PBEsol predicts that EuTl₃ (space group Pm-3m) has a current weighted mean free path at 300 K of 6.5 nm and a size of the currents spin polarisation of 0.0 %.